PBEsol ΔSCF on r²SCAN+rVV10 geometries run on bare anatase TiO2(101), surface Ti atom (bonded to 5 O, and to O of the adsorbate; 0.7 Å below the adsorbate-free surface's top heavy atom) beside intact adsorbed iPrOH, coverage 0.86 per nm² (remark: its calibration, in a metal, may not carry over; less sure for a transition metal in a compound) finished: Ti 2p3/2 binding energy (referenced to the vacuum level of the adsorbate-free surface, calibrated to one measured line) = 463.02 eV
RPBE ΔSCF on r²SCAN+rVV10 geometries run on clean Ti(0001), surface Ti atom (bonded to 9 Ti, and to O of the adsorbate; level with the adsorbate-free surface's top heavy atom; one of 2 alike) beside the adsorbed product of the step H2O → OH* + H* (H2O dissociates at a bond to H), coverage = 0.84/nm2 (remark: its lab check passed, but had no case like this; the product may have lower forms) finished: Ti 2p3/2 core-level binding energy relative to EF (calibrated against one experimental peak) = 453.82 eV, Ti 2p3/2 chemical shift referenced to the substrate's own Ti 2p3/2 line = 0.08 eV
RPBE ΔSCF on r²SCAN+rVV10 geometries run on pristine C54 TiSi2(001), surface Ti atom (bonded to 7 Si, and to F and C of the adsorbate; level with the adsorbate-free surface's top heavy atom; one of 2 alike) beside intact adsorbed CF2, coverage = 0.64/nm2 (remark: its lab check passed, but had no case like this; the thin slab distorts; the surface is metastable, as it has a lower form; its calibration, in a metal, may not carry over; at best metastable, as a reacted form is lower) finished: Ti 2p3/2 core-level binding energy relative to EF (calibrated against one experimental peak) = 453.87 eV
PBEsol ΔSCF on r²SCAN+rVV10 geometries run on hydroxylated (001) face of monoclinic-phase ZrO2 bearing 7.5 bridging OH groups per square nanometer, Ti atom (in C9H21O3Ti; bonded to 3 O, and to 3 O of the surface) of the adsorbed product of the step O-H* + Ti(OiPr)4 → O-Ti(OiPr)3* + iPrOH, coverage = 0.93/nm2 (remark: its lab check passed, but had no case like this; its calibration, in a metal, may not carry over; the product may have lower forms; less sure for a transition metal in a compound) finished: Ti 2p3/2 binding energy (referenced to the vacuum level of the adsorbate-free surface, calibrated to one measured line) = 462.10 eV
r²SCAN ΔSCF on r²SCAN+rVV10 geometries run on hydroxylated bixbyite In2O3(111), with 3.4 bridging OH per nm², Ti atom (in C9H21O3Ti; bonded to 3 O, and to O of the surface) of the adsorbed product of the step O-H* + Ti(OiPr)4 → O-Ti(OiPr)3* + iPrOH, coverage 0.56 per nm² (remark: its lab check passed, but had no case like this; its calibration, in a metal, may not carry over; the product may have lower forms; less sure for a transition metal in a compound) finished: Ti 2p3/2 binding energy (referenced to the vacuum level of the adsorbate-free surface, calibrated to one measured line) = 461.44 eV
RPBE ΔSCF on r²SCAN+rVV10 geometries run on clean (100) surface of TiN, surface Ti atom (bonded to H and 5 N; 0.1 Å above the adsorbate-free surface's top heavy atom) beside the adsorbed product of the step N2H4 → NHNH2* + H* (N2H4 dissociates at a bond to H), coverage = 0.86/nm2 (remark: its lab check passed, but had no case like this; the program warned about the relaxation's electronic state; its calibration, in a metal, may not carry over; the product may have lower forms) finished: Ti 2p3/2 core-level binding energy relative to EF (calibrated against one experimental peak) = 454.96 eV
PBEsol ΔSCF on r²SCAN geometries run on amorphous Al2O3 between TiN(001) electrodes with 5.2 more O per nm², Ti atom (bonded to 4 N at 1.98 to 2.17 Å and 2 O at 2.15 to 2.22 Å; 3.2 Å from the defect's centre; in the electrode's outer plane) at Al on N's site (2.1 Å into the amorphous Al2O3 from the electrode's outer plane) in a stack (remark: atoms' shifts narrowly missed their lab check; one small model of the interface; the stack has a lower, rebuilt form; includes a wider rearrangement of the stack; atoms move off their sites) finished: Fermi-level-referenced Ti 2p3/2 binding energy (calibrated with one measured line) = 455.81 eV, Ti 2p core-level shift (CLS) referenced to the mean binding energy within the electrode in the absence of the defect = 0.33 eV, initial-state part of ΔEB(Ti 2p) w.r.t. the mean EB of interior electrode sites with the defect absent = 0.34 eV, ΔEB(Ti 2p), final-state component, with zero at the mean line inside the electrode of the defect-free stack = -0.01 eV
LAK ΔSCF on r²SCAN geometries run on TiN(001)/a-ZrO2/TiN(001) (+5.2 O/nm²), Ti atom (bonded to 3 O at 1.90 to 2.24 Å and 4 N at 2.01 to 2.64 Å; bonded to the added O; 0.5 Å outside the electrode's outer plane) at O on N's site (in the electrode's outer plane) in a stack (remark: atoms' shifts narrowly missed their lab check; one small model of the interface) finished: Fermi-level-referenced Ti 2p3/2 binding energy (calibrated with one measured line) = 456.25 eV, Ti 2p core-level shift (CLS) referenced to the mean binding energy within the electrode in the absence of the defect = 1.29 eV
PBEsol ΔSCF on r²SCAN+rVV10 geometries run on hydroxyl-terminated α-Al2O3(0001) at a bridging OH coverage of 15.3 nm⁻², Ti atom (in ClTi; bonded to Cl, and to 3 O of the surface) of the adsorbed product of the step O-H* + (O)2TiCl2* → (O)3TiCl* + HCl (earlier: TiCl4 binds at O-H and loses Cl as HCl, then the grafted group loses Cl as HCl to another O-H), coverage = 0.73/nm2 (remark: its lab check passed, but had no case like this; its calibration, in a metal, may not carry over; the product may have lower forms; less sure, as electrons probably drifted into a level that the hole pulls down; less sure for a transition metal in a compound) finished: Ti 2p3/2 binding energy (referenced to the vacuum level of the adsorbate-free surface, calibrated to one measured line) = 460.86 eV
HSE06 ΔSCF on r²SCAN+rVV10 geometries run on hydroxylated (111) surface of MgO with a bridging OH coverage of 13.1 nm⁻², Ti atom (in Cl3Ti; bonded to 3 Cl, and to 3 O of the surface) of the adsorbed product of the step O-H* + TiCl4 → O-TiCl3* + HCl, coverage = 1.09/nm2 (remark: its lab check passed, but had no case like this; its calibration, in a metal, may not carry over; the product may have lower forms; less sure, as electrons probably drifted into a level that the hole pulls down; less sure for a transition metal in a compound) finished: Ti 2p3/2 binding energy (referenced to the vacuum level of the adsorbate-free surface, calibrated to one measured line) = 460.54 eV